1. In4AsSb3 (P-1), P substituting for As, 1 in 4: GAM DOS near EF (about ±0.4 eV) 0.558 states/eV per atom
2. CaPt7Sb2P2 (I4/mmm), In substituting for Sb, 1 in 4: GGA-PBEsol DOS near EF (about ±0.4 eV) 0.350 states/eV per atom
3. hexagonal MgHf2C (P63/mmc, No. 194): TM DOS near EF (about ±0.4 eV) 0.637 states/eV per atom
4. tetragonal MgNb2Ir2 (P4/mbm, No. 127), tungsten-on-niobium substitution, substituted fraction x = 1/12: GGA-PBEsol DOS near EF (about ±0.4 eV) 0.617 states/eV per atom
5. tetragonal YRhAl5 (P4/mmm, No. 123): HSE12 (remark: doubtful) DOS near EF (about ±0.4 eV) 0.185 states/eV per atom
6. monoclinic Sc6Se2S3 (C2/m, No. 12): SCAN+rVV10 DOS near EF (about ±0.4 eV) 0.514 states/eV per atom
7. tetragonal Cu6ZnO8 (I4/mmm, No. 139), fluorine-on-oxygen substitution, substituted fraction x = 1/16: HSE DOS near EF (about ±0.4 eV) 0.334 states/eV per atom
8. tetragonal Ta2VC2Si (I4mm, No. 107), neutral vacant tantalum site (5-fold site), periodic cell with 30 atoms: HSE DOS near EF (about ±0.4 eV) 0.227 states/eV per atom